{"compound": "Mn2Hf2CSi2", "space_group": "I4/mmm", "system": "spins alternating (001) planes", "method": "HISS", "DOS near EF (about ±0.4 eV) [states/eV per atom]": 0.293, "maximum spin magnetic moment on a single atom [μB]": 1.756}